Relaxed structures from a DFT study of Hf on Ga's site near the interface of amorphous HfO2 on amorphous InGaZnO4

They can include metastable forms and reference structures, such as a clean host or a free molecule. Learned potentials proposed many of the starting structures, and made any amorphous part.

A periodic cell (Ga19Hf41In20O160Zn20, net moment 1 μB), relaxed in HSE06:
260
Lattice="11 0 0 0 11 0 0 0 26.3517" pbc="T T T"
O 7.833 1.057 0.063
O 6.013 8.399 0.111
In 1.69 9.309 0.236
O 4.349 5.723 0.419
O 5.149 0.077 0.458
Ga 0.837 4.325 0.722
O 3.405 8.277 0.65
In 9.491 2.146 0.902
O 10.342 5.584 0.86
Zn 5.21 2.015 1.009
O 0.176 7.957 1.113
O 7.624 9.774 1.511
Zn 6.953 7.498 1.601
O 7.157 5.418 1.701
In 4.812 9.559 1.808
O 0.725 10.284 1.842
In 1.858 1.027 1.914
In 9.675 9.55 1.862
O 0.758 2.844 1.999
O 1.823 5.37 1.961
Zn 7.251 0.582 2.079
O 3.622 2.136 2.193
Ga 8.975 5.498 2.223
In 3.623 6.591 2.193
O 8.769 7.444 2.289
O 6.589 2.404 2.385
Ga 0.637 6.764 2.457
O 9.248 0.841 2.633
O 9.21 3.649 2.646
O 5.327 7.746 2.778
O 3.184 10.432 2.82
Zn 2.921 3.764 2.893
Zn 6.191 4.204 2.947
O 1.974 7.818 3.099
O 5.832 10.83 3.392
O 4.48 4.873 3.455
O 10.446 5.915 3.61
Ga 1.613 9.6 3.567
Zn 4.225 0.926 3.704
In 0.088 3.843 3.798
Zn 8.124 2.446 3.869
O 10.288 9.284 3.913
O 1.207 0.583 4.086
O 7.659 5.986 4.523
In 9.1 7.592 4.502
In 10.175 0.36 4.587
O 1.979 4.02 4.579
In 5.779 7.199 4.748
Ga 6.822 10.377 4.846
O 3.671 6.826 4.935
O 6.747 3.305 5.039
O 7.281 8.651 4.955
O 8.152 0.684 5.208
O 10.215 2.605 5.185
O 3.738 1.7 5.388
O 2.022 9.388 5.427
In 3.647 4.829 5.526
Ga 7.258 4.837 5.908
In 2.007 0.61 6.066
Zn 5.417 2.154 6.099
Ga 3.001 7.998 6.131
O 5.969 0.083 6.329
O 5.663 5.679 6.325
O 9.945 7.461 6.423
O 10.947 10.74 6.483
O 4.756 8.476 6.688
Zn 0.378 8.777 6.719
Ga 10.658 2.993 6.938
Ga 7.736 0.953 7.083
O 0.107 4.716 7.353
O 8.327 4.915 7.414
O 1.839 7.377 7.39
O 3.349 4.42 7.53
Ga 9.815 6.044 7.538
Ga 4.876 10.132 7.47
O 1.025 1.885 7.606
O 3.123 10.698 7.641
O 6.495 2.234 7.708
Zn 5.639 7.044 7.749
O 9.198 2.152 7.759
Zn 1.786 5.526 8.034
O 8.429 10.539 8.025
In 10.344 0.34 8.429
O 7.157 7.466 8.836
O 0.566 9.486 8.801
In 7.82 3.447 8.946
Zn 2.13 2.168 9.13
O 5.671 10.409 9.07
Ga 4.269 4.478 9.226
O 4.555 6.378 9.201
Ga 2.342 9.955 9.16
O 10.307 6.579 9.282
Zn 5.527 1.341 9.492
In 7.544 9.35 9.525
O 3.998 2.632 9.563
O 3.622 8.829 9.821
O 6.149 4.502 9.982
O 2.449 5.294 10.037
Ga 10.944 8.214 10.003
O 2.226 0.39 10.258
O 10.059 0.912 10.381
O 7.113 2.043 10.352
Ga 3.218 7.046 10.381
O 9.133 3.926 10.551
In 6.367 6.571 10.58
O 9.389 8.86 10.707
Ga 9.695 5.651 10.774
O 1.469 2.664 10.949
O 1.488 7.792 10.955
Ga 4.678 9.797 11.072
In 8.221 0.563 11.316
O 6.209 8.731 11.33
O 5.037 0.561 11.4
Zn 0.647 0.704 11.444
In 3.439 1.81 11.621
Ga 1.77 4.346 11.594
O 8.245 6.382 11.623
Zn 6.705 3.343 11.754
O 4.538 6.7 11.849
O 0.098 5.207 11.895
O 3.584 3.922 12.116
In 9.828 3.211 12.448
O 3.544 9.315 12.573
O 0.497 10.082 12.576
In 8.872 8.41 12.696
O 7.992 2.132 12.878
Hf 1.623 8.504 12.921
Ga 4.344 5.293 13.002
O 8.434 10.502 13.115
O 10.936 1.659 13.186
O 6.165 4.565 13.162
Zn 5.626 8.172 13.221
O 10.744 7.553 13.361
O 2.91 1.063 13.492
O 1.369 3.963 13.559
Zn 7.829 5.791 13.643
O 2.273 6.65 13.623
O 7.375 7.637 13.826
Zn 10.384 10.849 13.884
O 9.484 4.628 13.954
Hf 0.434 5.734 14.113
Zn 3.511 10.324 14.294
Hf 1.555 2.162 14.444
Hf 7.691 0.936 14.669
O 4.368 5.536 14.847
O 4.723 8.392 14.919
O 1.985 8.905 14.983
O 5.843 2.214 15.111
Hf 5.809 4.215 15.33
O 9.318 0.018 15.468
Hf 3.19 7.161 15.641
O 6.571 10.622 15.57
O 0.921 0.41 15.656
O 7.425 5.252 15.672
O 8.63 2.42 15.766
O 2.983 2.742 15.842
O 10.302 6.052 15.82
O 0.252 2.942 15.865
O 1.74 5.617 15.968
Hf 9.272 4.325 16.122
O 4.01 10.721 16.131
Hf 4.563 1.52 16.568
Hf 5.655 9.193 16.612
Hf 10.254 1.318 16.701
Hf 1.042 9.684 16.804
O 7.223 7.982 17.093
O 10.533 8.241 17.162
O 5.467 4.174 17.267
O 4.489 7.511 17.341
O 2.058 7.864 17.276
Hf 1.804 3.503 17.407
Hf 0.493 6.434 17.462
O 10.84 4.354 17.656
O 8.343 4.682 17.927
O 10.459 10.636 17.887
Hf 6.853 6.043 18.031
O 5.822 1.448 18.079
Hf 8.852 8.756 18.203
O 2.265 10.309 18.22
O 3.452 2.411 18.288
O 1.008 1.966 18.398
O 9.305 1.995 18.366
O 2.055 5.221 18.606
O 5.128 9.78 18.591
O 7.887 10.45 18.61
Hf 3.396 8.55 18.958
Hf 5.222 3.273 19.179
O 8.079 7.143 19.23
Hf 9.799 3.785 19.327
O 10.527 6.136 19.35
O 5.742 5.386 19.535
Hf 2.49 0.888 19.622
Hf 9.553 0.422 19.683
Hf 6.211 0.184 19.767
O 1.548 7.844 19.77
O 9.865 9.015 19.989
O 6.807 2.587 20.204
O 4.502 1.286 20.353
Hf 1.314 5.815 20.396
O 8.566 4.769 20.511
O 0.461 0.23 20.57
O 4.178 7.617 20.571
O 2.906 9.99 20.571
O 0.389 4.032 20.706
O 9.639 2.217 20.814
O 4.16 3.873 20.79
Hf 9.198 6.652 20.942
O 7.997 0.193 20.973
Hf 0.685 9.182 21.077
O 2.224 2.036 21.323
O 5.922 9.887 21.464
Hf 4.604 5.776 21.552
Hf 7.509 3.571 21.79
O 0.074 7.024 21.792
Hf 0.342 2.24 21.883
O 7.891 7.824 21.892
O 2.496 5.97 21.993
O 6.441 5.249 22.212
Hf 4.095 9.241 22.218
Hf 4.079 2.353 22.301
Hf 7.836 9.778 22.42
O 2.008 8.716 22.592
O 10.029 9.582 22.567
O 3.977 0.232 22.822
O 8.853 5.547 22.85
O 6.102 2.461 22.899
O 5.01 7.389 23.045
O 4.08 4.301 23.197
O 8.648 2.875 23.326
O 0.566 0.811 23.447
O 0.344 3.387 23.534
Hf 7.182 6.714 23.549
Hf 1.475 6.988 23.462
O 8.455 0.075 24.04
O 7.168 8.746 24.119
O 3.207 2.116 24.275
Hf 9.629 4.41 24.39
Hf 10.348 10.418 24.392
O 3.914 9.269 24.479
O 6.07 0.315 24.563
Hf 7.228 2.017 24.615
O 0.035 6.024 24.582
O 2.901 6.356 24.706
Hf 4.074 0.24 24.85
O 5.832 5.839 24.86
O 0.571 8.626 24.891
Hf 1.156 2.056 25
Hf 3.941 4.364 25.155
O 8.448 6.345 25.23
Hf 4.534 7.435 25.304
O 5.505 3.072 25.735
O 8.174 3.619 25.654
Hf 7.226 10.023 25.785
O 10.749 0.794 25.916
O 10.692 3.315 25.945
Hf 10.107 7.267 25.867
O 9.259 9.232 25.889
O 2.204 3.692 25.984
O 2.337 0.376 26.104
Zn 6.769 4.84 26.258

A periodic cell (Ga39Hf81In40O320Zn40, charge +1), relaxed in HSE06:
520
Lattice="11 11 0 -11 11 0 0 0 26.3517" pbc="T T T"
O -4.948 8.419 0.117
O 6.056 8.424 0.102
O -3.102 12.077 0.059
O 7.906 12.078 0.063
In -9.284 9.327 0.243
In 1.717 9.326 0.24
O 4.368 5.732 0.422
O 4.358 16.732 0.431
O -5.807 11.092 0.478
O 5.188 11.101 0.483
Ga 0.856 4.331 0.711
O -7.572 8.288 0.661
O 3.432 8.29 0.656
Ga 0.859 15.329 0.719
In -1.417 2.112 0.918
O -0.614 5.605 0.864
In -1.428 13.129 0.907
O -0.607 16.609 0.88
Zn -5.777 13.03 1.002
Zn 5.223 13.038 1.009
O 0.189 7.971 1.125
O 0.195 18.972 1.123
O -3.33 9.792 1.515
O 7.671 9.79 1.51
Zn -4.043 7.469 1.585
Zn 6.973 7.484 1.568
O -3.818 5.408 1.676
O -3.813 16.421 1.662
In -6.16 9.563 1.81
In 4.843 9.568 1.806
In -1.299 9.525 1.864
O -10.263 10.293 1.86
O 0.743 10.292 1.858
In -9.114 12.03 1.916
In 1.886 12.036 1.909
In -1.298 20.52 1.87
O 0.755 2.829 1.983
O 1.838 5.367 1.97
O 0.744 13.828 1.983
O 1.839 16.355 1.989
Zn -3.734 11.599 2.058
Zn 7.266 11.597 2.06
Ga -2 5.499 2.198
In 3.625 6.613 2.173
O -7.359 13.146 2.207
O 3.638 13.153 2.209
Ga -2.002 16.508 2.214
In 3.625 17.605 2.189
O -2.236 7.434 2.307
O -2.228 18.442 2.312
O -4.407 13.417 2.386
O 6.591 13.411 2.395
Ga 0.643 6.762 2.462
Ga 0.646 17.761 2.459
O -1.763 3.663 2.623
O -1.771 14.67 2.631
O -1.756 11.892 2.669
O 9.242 11.884 2.686
O -5.662 7.742 2.781
O 5.349 7.743 2.757
O -7.798 10.436 2.821
O 3.211 10.44 2.826
Zn 2.944 3.784 2.876
Zn 2.955 14.783 2.912
Zn -4.812 15.224 2.871
Zn 6.189 15.215 2.91
O 1.982 7.821 3.106
O 1.983 18.818 3.111
O 4.505 4.895 3.45
O -5.148 10.836 3.39
O 5.861 10.828 3.399
O 4.504 15.897 3.479
O -0.545 5.918 3.621
Ga -9.365 9.606 3.572
Ga 1.641 9.612 3.56
O -0.537 16.925 3.63
Zn -6.764 11.923 3.708
Zn 4.254 11.934 3.701
In 0.098 3.84 3.787
Zn 8.159 13.444 3.838
Zn -2.865 13.456 3.833
In 0.097 14.846 3.783
O -0.731 9.285 3.925
O -0.713 20.274 3.927
O -9.785 11.582 4.109
O 1.217 11.596 4.087
O -3.37 5.969 4.543
In -1.924 7.585 4.498
O -3.337 16.959 4.518
In -1.895 18.58 4.517
O 1.991 4.011 4.566
In 10.186 11.345 4.6
In -0.821 11.37 4.575
O 1.983 14.994 4.595
In -5.24 7.153 4.742
In 5.79 7.154 4.706
Ga -4.174 10.356 4.844
O 3.683 6.835 4.94
Ga 6.838 10.351 4.851
O -3.75 8.621 4.985
O 7.268 8.616 4.987
O 3.656 17.814 4.976
O -4.217 14.247 5.066
O 6.795 14.239 5.056
O -0.798 2.613 5.176
O -2.838 11.644 5.234
O -0.786 13.64 5.194
O 8.178 11.619 5.264
O -8.95 9.41 5.432
O 2.029 9.403 5.427
O -7.265 12.667 5.407
O 3.75 12.703 5.393
In 3.643 4.83 5.511
In 3.614 15.816 5.568
Ga -3.76 4.792 5.902
Ga -3.74 15.802 5.891
Ga 2.995 8.004 6.126
In -8.986 11.582 6.093
In 2.007 11.633 6.059
Zn -5.578 13.139 6.07
Zn 5.444 13.136 6.072
Ga 2.984 19.006 6.148
O -5.386 5.58 6.322
O -5.036 11.061 6.332
O 5.973 11.065 6.335
O -5.356 16.62 6.291
O -1.093 7.477 6.435
O -0.052 10.752 6.467
O -1.097 18.477 6.465
O -0.06 21.709 6.508
O -6.266 8.452 6.734
O 4.727 8.474 6.732
Zn 0.369 8.786 6.675
Zn 0.364 19.768 6.774
Ga -0.372 3 6.924
Ga -0.365 14.045 6.94
Ga 7.726 11.939 7.099
Ga -3.279 11.959 7.071
O 0.068 4.721 7.368
O -2.682 4.866 7.401
O 1.811 7.389 7.373
O -2.697 15.901 7.417
O 1.804 18.419 7.409
O 3.309 4.455 7.52
Ga -1.239 6.044 7.527
Ga -6.142 10.124 7.474
Ga 4.853 10.144 7.466
O 0.053 15.751 7.467
O 0.992 1.884 7.594
O 0.997 12.912 7.602
O 3.269 15.473 7.594
Ga -1.252 17.084 7.604
Zn -5.47 6.942 7.733
Zn 5.583 6.98 7.696
O -7.888 10.671 7.716
O 3.117 10.737 7.661
O -4.541 13.218 7.715
O -1.82 13.163 7.748
O 6.468 13.212 7.728
O -1.812 2.14 7.769
Zn 1.745 5.545 8.005
O -2.564 10.583 8.069
O 8.41 10.579 8.137
Zn 1.733 16.598 8.116
In -0.629 11.376 8.396
In 10.367 11.351 8.438
O -3.841 7.275 8.701
O 7.158 7.315 8.739
O 0.564 9.517 8.762
In -3.205 3.426 8.934
In -3.202 14.436 8.92
O 0.556 20.517 8.866
O -5.271 10.377 9.045
O 5.684 10.406 9.061
Zn 2.08 13.234 9.131
Zn 2.022 2.208 9.155
Ga 4.207 4.477 9.208
O 4.528 6.382 9.201
Ga 2.327 9.992 9.175
O -0.764 6.596 9.277
In -3.452 9.182 9.254
Ga -8.652 9.957 9.272
Ga 4.207 15.518 9.268
O 4.488 17.412 9.268
In 7.479 9.217 9.354
Zn -5.503 12.356 9.439
O -0.801 17.676 9.353
Zn 5.501 12.36 9.489
O -7.074 13.642 9.539
O 3.962 13.662 9.577
Ga -0.117 8.251 9.921
O 3.593 8.858 9.864
O 2.412 5.326 10.043
O -7.387 8.881 10.044
O -4.915 15.452 9.988
O 6.119 15.48 10.001
O 2.371 16.382 10.135
Ga -0.165 19.334 10.102
O -8.848 11.437 10.29
O 2.169 11.431 10.258
O -0.946 11.918 10.347
O 7.151 12.945 10.327
O -3.844 12.956 10.288
Ga 3.177 7.065 10.369
O 10.089 11.896 10.396
In 6.317 6.551 10.548
O -1.686 8.969 10.55
O -1.991 3.932 10.624
In -4.681 6.594 10.554
O -2.046 14.968 10.63
Ga 3.132 18.114 10.56
O -1.802 20.02 10.655
Ga -1.371 5.653 10.762
Ga -1.409 16.688 10.803
O 1.347 2.722 10.935
O 1.419 7.839 10.895
O 1.396 13.72 10.939
O -4.489 8.775 11.091
Ga -6.082 9.816 11.112
Ga 4.737 9.801 11.052
O 1.347 18.895 11.076
O 6.297 8.747 11.153
O -5.958 11.646 11.3
O 4.991 11.578 11.379
In -2.69 11.685 11.356
In 8.348 11.685 11.4
Zn 0.621 11.781 11.479
Ga 1.703 4.378 11.589
O -2.799 6.429 11.6
Zn -10.358 11.611 11.555
In -7.615 12.815 11.564
In 3.392 12.839 11.592
O -2.855 17.441 11.633
Zn -4.268 14.354 11.689
Zn 6.804 14.383 11.707
Ga 1.686 15.385 11.655
O 4.507 6.694 11.835
O 0.035 5.24 11.874
O -6.461 6.729 11.864
O -0.036 16.179 11.914
O 3.492 14.912 12.149
O 3.467 3.897 12.154
In -1.113 3.255 12.498
In -2.366 8.432 12.486
O 0.345 10.106 12.527
In -1.226 14.282 12.517
In -2.456 19.458 12.614
O 0.26 20.953 12.563
O 3.71 9.25 12.65
O -6.703 9.418 12.819
Ga 4.413 5.21 12.914
Hf 1.386 8.489 12.862
O -3.105 13.158 12.902
O 7.961 13.197 12.906
Ga 4.457 16.226 12.886
O -2.781 10.496 12.992
O 8.052 10.522 13.032
Ga 1.027 19.333 12.959
O -4.848 15.526 13.147
O 6.19 15.557 13.142
O -0.206 1.571 13.194
O -0.224 12.643 13.185
O -0.401 7.575 13.281
Zn 5.326 8.16 13.279
O -8.346 12.017 13.324
O 2.707 12.052 13.381
O 1.987 17.718 13.447
O -0.642 18.493 13.365
O 2.132 6.643 13.515
O 1.154 3.92 13.579
Zn -5.398 8.306 13.555
O 1.191 14.946 13.601
Zn -3.239 5.807 13.701
Zn -3.302 16.835 13.731
O -3.686 7.666 13.828
O 7.08 7.654 13.783
Zn -0.781 10.818 13.891
O -1.574 4.663 13.966
Zn 10.312 10.742 13.98
O -1.643 15.653 14.014
Hf 0.285 5.747 14.121
Hf 0.225 16.741 14.136
Zn -7.711 10.326 14.151
Zn 3.392 10.38 14.221
Hf 1.453 2.129 14.468
Hf 1.441 13.145 14.477
Hf 7.449 12.007 14.636
O 4.299 5.536 14.749
Hf -3.582 12.003 14.661
O 4.256 16.54 14.707
O 1.851 19.878 14.729
O 1.885 8.852 14.846
O -5.334 13.259 15.09
O 5.68 13.307 15.088
O 4.684 8.319 15.188
O -6.262 8.211 15.346
Hf 2.988 18.167 15.259
Hf 3.045 7.127 15.372
O -2.031 10.928 15.395
O 8.988 10.927 15.393
Hf -5.308 15.237 15.414
Hf 5.676 15.28 15.41
O -10.313 11.339 15.514
O 0.678 11.329 15.507
O -3.636 5.218 15.64
O -4.9 10.834 15.726
O 6.097 10.874 15.697
O -2.568 13.394 15.723
O 8.475 13.401 15.715
O -3.659 16.239 15.689
O -8.102 13.635 15.841
O 1.649 16.699 15.824
O 0.136 2.816 15.937
O 1.668 5.65 15.86
O -0.765 6.053 15.876
O 2.881 13.65 15.859
O 0.102 13.815 15.931
O -0.791 17.037 15.92
O -7.643 10.747 16.06
O 3.401 10.769 16.093
Hf -1.803 4.317 16.182
Hf -1.806 15.302 16.21
Hf -6.479 12.274 16.542
Hf 4.545 12.321 16.542
Hf -0.972 1.195 16.584
Hf -0.983 12.182 16.576
Hf 5.828 9.062 16.714
Hf -9.678 9.757 16.721
Hf -5.153 9.054 16.806
Hf 1.286 9.758 16.752
O 7.515 8.11 16.909
O -3.485 8.048 16.956
O -0.198 8.276 17.149
O 2.409 18.883 17.13
O -0.187 19.284 17.133
O 2.393 7.862 17.19
O -5.613 15.279 17.335
O 5.414 15.309 17.346
Hf 1.77 3.379 17.472
Hf 0.592 6.423 17.455
Hf 1.772 14.376 17.492
Hf 0.607 17.437 17.45
O -0.124 4.368 17.643
O -0.115 15.355 17.655
O 5.062 7.4 17.782
O -0.501 10.627 17.809
O 10.496 10.63 17.813
O -2.681 4.663 17.942
O -5.902 7.43 17.937
O -5.147 12.481 18.047
O 5.862 12.486 18.05
O -2.696 15.637 17.961
Hf -4.257 17.122 18.135
Hf -1.956 19.783 18.13
Hf -4.25 6.135 18.188
Hf -1.96 8.767 18.156
O -1.664 1.998 18.3
O -1.658 12.987 18.3
O -7.527 13.295 18.258
O 3.488 13.314 18.268
O -8.738 10.286 18.355
O 2.268 10.283 18.359
O -5.897 9.942 18.532
O 5.14 9.902 18.501
O 2.097 5.165 18.561
O -3.039 10.414 18.555
O 7.982 10.437 18.566
O 2.105 16.172 18.553
O 1.033 2.013 18.653
O 1.049 12.995 18.655
Hf -7.457 8.521 19.028
Hf 3.55 8.523 19.013
O -2.872 7.213 19.233
Hf -5.779 14.224 19.158
Hf 5.232 14.233 19.172
O -2.881 18.206 19.178
Hf -1.167 3.785 19.299
O -0.413 6.161 19.324
Hf -1.167 14.778 19.307
O -0.412 17.149 19.316
Hf 9.676 11.428 19.644
O -5.164 5.31 19.717
O 1.67 7.798 19.711
Hf 6.323 11.253 19.747
Hf -1.319 11.414 19.651
Hf -8.446 11.862 19.687
Hf 2.571 11.864 19.691
O -5.168 16.315 19.675
O 1.664 18.787 19.683
Hf -4.686 11.268 19.756
O -1.009 9.034 19.965
O -1.018 19.984 19.962
O -4.16 13.518 20.178
O 6.847 13.524 20.185
Hf 1.378 5.792 20.379
O -6.444 12.288 20.373
O 4.569 12.284 20.369
Hf 1.374 16.784 20.375
O -2.375 4.778 20.519
O -2.366 15.78 20.528
O 4.279 7.601 20.631
O -8.004 9.939 20.617
O 3.018 9.941 20.611
O -10.471 11.187 20.609
O 0.54 11.194 20.617
O -1.286 2.209 20.747
O 0.409 4.061 20.729
O -6.744 7.611 20.67
O -1.283 13.199 20.749
O 0.423 15.044 20.717
O -6.82 14.842 20.793
O 4.18 14.837 20.803
Hf -1.743 6.668 20.931
O -2.89 11.177 20.922
O 8.112 11.183 20.927
Hf -1.748 17.689 20.897
Hf 0.799 9.146 21.046
Hf 0.794 20.139 21.036
O -5.007 9.93 21.445
O 5.997 9.927 21.434
O -8.728 13.02 21.386
O 2.285 13.013 21.39
Hf 4.669 5.734 21.587
Hf 4.667 16.731 21.605
Hf -3.471 14.565 21.746
O 0.156 18.035 21.74
Hf -3.462 3.566 21.756
O 0.157 7.042 21.751
Hf 0.381 2.254 21.877
O -3.066 7.83 21.882
Hf 0.391 13.242 21.871
O -3.079 18.833 21.858
O 2.55 5.95 21.982
O 2.542 16.938 21.983
O -4.494 5.223 22.292
Hf -6.815 9.235 22.255
Hf 4.194 9.241 22.25
Hf -6.873 13.344 22.324
Hf 4.136 13.342 22.329
O -4.494 16.227 22.273
Hf -3.097 9.783 22.393
Hf 7.91 9.781 22.386
O 2.088 8.701 22.599
O -0.92 9.567 22.572
O 2.077 19.695 22.596
O -0.921 20.563 22.566
O -2.061 5.609 22.847
O -6.96 11.238 22.845
O 4.053 11.237 22.846
O -2.058 16.628 22.847
O -4.836 13.444 22.889
O 6.173 13.445 22.896
O -5.912 7.396 23.091
O 5.084 7.399 23.077
O -2.259 2.878 23.235
O 4.143 4.294 23.209
O -2.275 13.889 23.232
O 4.145 15.293 23.217
Hf 1.537 6.978 23.447
Hf 1.532 17.971 23.444
O 0.602 0.826 23.452
O 0.413 3.4 23.531
O 0.606 11.823 23.453
O 0.407 14.395 23.524
Hf -3.758 6.734 23.568
Hf -3.75 17.734 23.554
O -2.488 11.122 24.013
O 8.516 11.116 24.016
O -3.758 8.779 24.113
O 7.251 8.775 24.103
Hf -1.309 4.419 24.338
O -7.744 13.121 24.301
O 3.256 13.117 24.301
Hf -1.311 15.421 24.328
Hf -0.601 10.422 24.373
Hf 10.405 10.416 24.371
O -7.03 9.277 24.498
O 3.975 9.279 24.497
O 0.095 6.029 24.578
O -4.878 11.326 24.585
O 6.127 11.326 24.59
Hf -3.67 12.995 24.564
Hf 7.341 12.991 24.566
O 0.094 17.026 24.581
O 2.955 6.355 24.694
O 2.952 17.354 24.695
O -5.114 5.865 24.896
O 0.623 8.637 24.89
Hf -6.873 11.247 24.871
Hf 4.13 11.247 24.875
O -5.11 16.865 24.878
O 0.623 19.635 24.891
Hf 1.201 2.063 25
Hf 1.199 13.067 24.998
Hf 3.981 4.365 25.171
O -2.5 6.378 25.237
Hf 3.98 15.367 25.179
O -2.502 17.372 25.241
Hf -6.425 7.436 25.316
Hf 4.582 7.436 25.304
O -2.796 3.638 25.543
O -2.787 14.631 25.55
Hf -0.84 7.28 25.847
Hf -3.721 10.033 25.787
Hf 7.289 10.031 25.78
O -5.46 14.097 25.755
O 5.536 14.1 25.762
O -0.19 0.79 25.923
O -0.284 3.322 25.933
O -1.692 9.251 25.883
O -0.193 11.8 25.922
O -0.281 14.334 25.928
Hf -0.839 18.276 25.851
O -1.691 20.245 25.88
O 2.238 3.7 25.997
O 2.239 14.697 26.001
O -8.615 11.379 26.123
O 2.383 11.377 26.123
Zn -4.192 4.795 26.239
Zn -4.177 15.81 26.222
